DFT results

ordered In0.5Al0.5P (space group P-4m2), carbon-on-aluminum substitution, at the chemical-potential limit giving the lowest formation energy, Δμ(C) = 0 eV, Δμ(Al) = -1.49 eV (elemental references)
functional: r²SCAN with HSE06 band edges
remark: an unsure finite-size correction; not checked against measurements
defect formation energy ΔHD,q (q = -3, EF = EV): 10.57 eV

amorphous InGaZnO4 of low density (4.75 g/cm³), Ga atom (neighbours O at 1.84, 1.85, 1.89 and 2.02 Å; nearest metal Zn at 2.78 Å; 2.25 Å from the defect) at an O vacancy with one H 4.1 Å away (charge 0; as H on metal; the missing O was bonded to 1 In and 2 Ga; the metals nearest to the vacant site are In at 1.7 Å, Ga at 2.3 Å, Zn at 2.3 Å, Zn at 3.8 Å and Ga at 3.8 Å)
functional: LAK on r²SCAN geometries
remark: a learned potential made the glass; this form is never the stable one in HSE06
site-projected s spin magnetisation (PAW sphere): 0.001 electrons
p-projected spin density integrated over the atomic PAW sphere: 0.010 electrons
nd↑ − nd↓ in the atom's PAW sphere: 0.011 electrons

the aqueous cleavage of the Si-N bond of SiF3-NHSiH3 (a cluster model of silicon nitride) by water, 1 further explicit water, in pure water, associative path
functional: ωB97M-V/SMD//B3LYP-D4
remark: this method missed its lab check
electronic energy of the pre-reaction complex with respect to the separated reactants: -17.6 kJ mol⁻¹
electronic energy of TS1 (Si–O bond formation) relative to the isolated reactants: -17.5 kJ mol⁻¹
first-intermediate (adduct) electronic energy relative to the free reactants: -38.2 kJ mol⁻¹
TS2 electronic energy (2 × H transfer, vs. free reactants): -2.8 kJ mol⁻¹
INT2 (adduct) electronic energy relative to infinitely separated reactants: -73.9 kJ mol⁻¹
electronic energy change from the isolated reactants to the product complex: -102.2 kJ mol⁻¹

anatase TiO2 supercell of 16 formula units with 1 Pb substituting for Ti and 2 F for O, most stable ordering identified (P-4m2), optimized at zero stress
functional: r²SCAN+rVV10
remark: not checked against measurements
normalized projection of the VBM onto O atoms: 0.61
normalized projection of the VBM onto Pb atoms: 0.28
normalized projection of the VBM onto Ti atoms: 0.10
Ti contribution to the conduction band minimum: 0.98

amorphous indium-zinc oxide (1:3 In:Zn), O atom (of a hydroxyl; neighbours Zn at 2.07 Å (which has 5 O), Zn at 2.17 Å (4 O), In at 2.21 Å (5 O); H at 0.982 Å; 0.98 Å from the defect) at interstitial H (charge -1; as a hydroxyl; nearest metals In at 2.4 Å, In at 2.5 Å, Zn at 2.6 Å, Zn at 2.8 Å and In at 3.0 Å)
functional: HSE06 on r²SCAN geometries
remark: such values missed their lab check; a learned potential made the glass; it may ionize in a larger cell; metals trap two of the electrons, and in HSE06 such forms are almost never as stable as charge +1
¹⁷O quadrupole coupling C_Q (eQV_zz/h): -5.98 MHz
EFG tensor asymmetry: 0.65

low-cristobalite SiO2(101) (single-silanol coverage: 4.9 nm⁻²), band of the symmetric C-H stretch of CH3 bonded to Si (3 modes per cell) at the reacting site before the step O-SiMe3* + HfCl4 → O-HfCl3* + SiMe3Cl (earlier: SiMe3(NMe2) binds at O-H and loses NMe2 as HNMe2), lateral cell size 1.6 nm²
functional: GGA-PBEsol
remark: such values missed their lab check in r2SCAN+rVV10
harmonic band position averaged over modes with intensities as weights: 2945 1/cm

rutile SnO2 (space group P42/mnm), Hg on Sn's site, net spin 2 μB at charge 0 and 1 μB at charge -1
functional: HISS
remark: from an extrapolated curve; such barriers missed their lab check, and real ones can be far lower
height of the crossing point above the initial-state minimum in the configuration coordinate diagram, electron capture at q = 0: 0.47 eV

Ni(iPr-dad)2 adsorbed on Al/Ni-terminated NiAl(110) precovered with 1.8 CH3CH(CH2)CH3 per nm², 1.64 nm² cell, iPr-dad: 1,4-diisopropyl-1,4-diazabutadiene
functional: optB88-vdW//rev-vdW-DF2
remark: the same calculation in rev-vdW-DF2 missed its lab check on clean surfaces
energy of adsorption (negative = exothermic): -1.59 eV
change in E_ads with respect to the pristine surface (positive = less strongly bound): -0.20 eV

aqueous-phase reaction Ge(OH)3-OGe(OH)3 + H2C2O4 breaking the Ge-O bond (cluster model of GeO2), associative pathway, 3 additional explicit waters, etchant concentration 1 mol/L
functional: ωB97M-V/SMD//B3LYP-D4
remark: this method missed its lab check
electronic energy of the pre-reaction complex with respect to the separated reactants: -56.7 kJ mol⁻¹
electronic energy of TS1 (Ge–O bond formation) relative to the isolated reactants: -31.4 kJ mol⁻¹
first-intermediate (adduct) electronic energy relative to the free reactants: -43.9 kJ mol⁻¹
electronic energy change from the isolated reactants to transition state 2 (hydrogen transfer): -42.3 kJ mol⁻¹
INT2 (adduct) electronic energy relative to infinitely separated reactants: -63.3 kJ mol⁻¹
apparent electronic barrier of the third transition state from the separated reactants, Ge-O forms and H transfer: -31.9 kJ mol⁻¹

β-gallium(III) oxide (space group C2/m), gold-on-gallium substitution, charge +1, spin 1/2, on the Ga site with 6 O at a mean 2.00 Å, about C1 symmetry, nucleus: Ga with 6 O at 1.91 to 2.15 Å, 3.13 Å from the atom with the most spin
functional: r²SCAN on HSE06 geometries
e²qQ/h for ⁶⁹Ga: 8.96 MHz
net unpaired spin inside the atomic Voronoi polyhedron: -0.001 electrons

GaP(001) in its 2×4 mixed-dimer structure, otherwise bare, reaction AsH2C(CH3)3(g) + Cl* → AsHC(CH3)3* + HCl(g) (exchange with a surface group; the molecule's H atom bonds to the surface group's Cl atom, and the rest of the molecule stays on the surface) at a surface Ga atom, one P neighbour carrying H, 2.36 nm² slab cell
functional: RPBE//r²SCAN+rVV10
remark: not checked against measurements; the barrier may be largely the molecule's release from another site
intrinsic activation energy (adsorbed state to transition state): 1.04 eV
transition-state energy relative to the separated reactants: 0.94 eV
transition-state energy relative to the adsorbed products: 0.03 eV
overall energy barrier including desorption (largest rise from any state to a subsequent one): 1.16 eV

ruthenium aluminide (space group Pm-3m), random distribution of Ga on the Al sublattice, c = 6.1/100 per lattice site, or 12% relative to Al sites only, static ions, directional average
functional: LDA + Kubo-Greenwood on PBEsol geometries
remark: the extrapolation to zero broadening is over 20% unsure
electrical resistivity in the T → 0 limit: 2.2 μΩ cm
concentration-normalised residual resistivity of the defects: 0.36 μΩ cm per % of sites

monoclinic hafnia, calcium-on-hafnium substitution complexed with a nitrogen-on-oxygen substitution, charge +2, spin 1/2, on the O site with 3 Hf at a mean 2.08 Å, about C1 symmetry, nucleus: O with 3 Hf at 2.13 to 2.20 Å and 1 Ca at 2.32 Å, 2.68 Å from the atom with the most spin
functional: DD-PBE0 on HSE06 geometries
isotropic hyperfine parameter a for ¹⁷O: -2.92 MHz
anisotropic ¹⁷O hyperfine coupling constant b (A∥ = a + 2b): -3.24 MHz
CQ(¹⁷O): 1.26 MHz
net unpaired spin inside the atomic Voronoi polyhedron: 0.018 electrons

In-Ga-Zn oxide (amorphous, 1:2:1 metal atomic ratio), O atom (neighbours Ga at 1.84 Å (which has 4 O), Ga at 1.88 Å (5 O), In at 2.18 Å (5 O)), quenched sample no. 5, free of defects, convolved with a 1 eV broadening function, energies calibrated on the observed peak of ZnO
functional: LAK with a full core hole on r²SCAN geometries
remark: not checked against measurements; a learned potential made the glass
peak absorption cross section at the oxygen K edge (1st peak out of 4): 0.80 Mb
O K-edge XAS peak cross-section (peak 2 of 4): 0.86 Mb
absolute height of the 3rd of 4 oxygen K-edge absorption peaks: 0.92 Mb
O K-edge XAS peak cross-section (peak 4 of 4): 0.41 Mb

reactant complex of the gas-phase protolysis Pt(CH3)2(cod) + (CH3)2NNH2 → Pt(CH3N(CH3)NH)(CH3)(cod) + CH4, singlet; cod: 1,5-cyclooctadiene
functional: ωB97X-D3(BJ)
H-C bond distance (bond that forms during the reaction): 2.95 Å
H–C Mayer BO (bond made in the reaction): 0.00

intermediate in the aqueous cleavage of the Si-O bond of Si(OH)-O at a corner of the cube Si8O12, whose other corners bear H (a cluster model of SiO2) by water (helped by H3PO4), 3 further explicit waters, etchant at 1 mol/L, associative path; at this point: adduct
functional: B3LYP-D4/C-PCM
distance between the central Si and the leaving O: 1.808 Å

wurtzite zinc(II) oxide (space group P63mc), phosphorus-on-oxygen substitution, spin state with total moment 0 μB for defect charge +3 and 1 μB for defect charge +2, metastable form of the defect at charge +3
functional: HISS
remark: the same atoms are lower as another defect; it has rearranged away from the named sites; one charge is never the lowest (negative U)
total mass-weighted distortion ΔQ (+3/+2): 17.42 amu^½ Å
ΔR_max between charge states +3 and +2: 1.74 Å

TaSi2 (space group P6222), S trapped at a vacancy of Si, S next to 5 Ta and 7 Si
functional: r²SCAN
S vibrational energy ħω (lowest of three modes, frozen host lattice): 31 meV
intermediate ħω of the three localized S modes in a rigid host lattice: 33 meV
highest vibrational mode energy ħω of S (host atoms fixed): 40 meV

amorphous MgSiO3, one He atom, at one cell's bottleneck, in a ring of 2 Mg, 3 Si and 5 O atoms, centred 1.75 Å from the nearest atom of the undisturbed glass, closest contact He to O 2.10 Å
functional: r²SCAN+rVV10
remark: a learned potential made the glass
hopping distance for the barrier crossing: 3.2 Å
Δr_max of the glass atoms (initial to final state of the jump): 0.3 Å
saddle-point energy of that single hop relative to its higher-energy endpoint (lower-precision settings): 0.51 eV
single-hop migration barrier from the deeper site (coarser settings): 0.63 eV

rutile titania, rhodium-on-titanium substitution, overall spin moment 3 μB when the defect charge is +2, 2 μB when it is +1
functional: HSE
remark: depends on the cell's size; the host also self-traps holes; such energies were too low in their lab check
vertical photoionization energy for hole emission from charge state +2: 1.25 eV

Ni2Al3 (space group P-3m1), D513 structure, in tension along [10-10], other stresses relaxed
functional: r²SCAN
remark: not checked against measurements
ε_eng at peak tensile stress: 17.5 %

reaction Rh(cod)(Cp)* → Rh(cyclo[CH2CH2CHCHCH2CHCHCH])(Cp)* + H* on Rh(211) precovered with 11.2 H per nm², 1.78 nm² cell, cod: 1,5-cyclooctadiene
functional: optB88-vdW//rev-vdW-DF2
remark: the same calculation in rev-vdW-DF2 missed its lab check on clean surfaces' barriers; the barrier may be too high, as the path starts above the reactants' lowest state
transition-state energy referenced to the vapor-phase reactant: -1.43 eV
change in transition-state energy from the clean surface, with both energies relative to the gas: 1.13 eV

clean AlN(10-10) surface, ordered monolayer of the phosphonic acid C2H7O3P (R-PO(OH)2 → RPO3H* + H*, R = ethyl, H* on a surface anion)
functional: rev-vdW-DF2
remark: not checked against measurements; a small difference, which magnifies errors; at one density or more, protons moved, so the layer isn't quite the equation's product; at one density or more, the molecules pull a cation off the surface, and may etch it
grafting energy per additional molecule between grafting densities of 3.24 and 4.32 nm⁻² (negative = favourable): -2.9 eV

amorphous indium gallium zinc oxide (In:Ga:Zn = 5:1:6 in atomic ratio) with interstitial oxygen, at a site where it rests at charge 0 as a peroxide ion, with O bonded to In at 2.17 Å, Zn at 2.21 Å, In at 2.55 Å, and O bonded to In at 2.13 Å, In at 2.38 Å, In at 2.41 Å, Fermi level at the conduction band minimum, against ½O2
functional: DD-PBE0
remark: a learned potential made the glass; not checked against measurements, and a related check on crystals missed; one site in one model
charged-state formation energy (q = -2): -1.64 eV